Computed values

crystal	space group	case	method	remark	surface energy per unit area [J/m²]
Ni<sub>2</sub>GeNb	Pmmn	(100) facet, 6.0 Å film	PET-MAD-S 1.6 (machine-learned potential)	-	2.2
Pd<sub>4</sub>Se	P-42<sub>1</sub>c	(001) facet, 11.3 Å film	PET-OMAD-S (machine-learned potential)	-	1.3
MgCdSe<sub>2</sub>	R3m	(11-20) facet, 8.5 Å film	WC	doubtful: it includes the strain energy of another functional's geometry	0.4
α-CsCl	Pm-3m	(110) surface, 8.6 Å film	PET-OMAD-S (machine-learned potential)	-	0.2
ScInN<sub>2</sub>	P4/mmm	(110) facet, 6.8 Å film	PBEsol	-	1.1
GaAl<sub>4</sub>PSb<sub>4</sub>	R3m	(11-20) facet, 8.5 Å film	PBEsol	-	0.6
GaAlNP	P3m1	(11-20) facet, 5.2 Å film	PBEsol	-	0.8
CoNiCu	I4mm	(100) facet, 3.7 Å film	PBEsol	-	2.5
BaCuTeF	P4/nmm	(100) surface, 8.6 Å film	PBEsol	doubtful: it includes the strain energy of another functional's geometry	0.4
eta-AuSn<sub>4</sub>	Ccce	(001) facet, 9.7 Å film	r2SCAN	doubtful: it includes the strain energy of another functional's geometry	0.4
costibite (cobalt sulfoantimonide)	-	(100) facet, 8.9 Å film	SevenNet-l3i5 (machine-learned potential)	-	0.9
Cd<sub>2</sub>STe	P3m1	(11-20) facet, 6.5 Å film	SevenNet-l3i5 (machine-learned potential)	-	0.2
GeSc<sub>2</sub>Te<sub>4</sub>	I-4m2	(100) facet, 5.8 Å film	CHGNet 0.3.0 (machine-learned potential)	-	0.1
Hf2N2O	C2/m	(100) surface, 11.1 Å film	r2SCAN	-	1.8
clinoenstatite-type magnesium metagermanate	-	(001) facet, 5.1 Å film	PBEsol	-	1.2
L12 LaPd<sub>3</sub>	Pm-3m	(111) facet, 4.8 Å film	SevenNet-0 (machine-learned potential)	-	0.9